DFT results

We ran HSE06+D3(BJ) on C18H16N2O4 [P-1] (remark: doubtful) and found that its average electron effective mass is 2.81 m₀.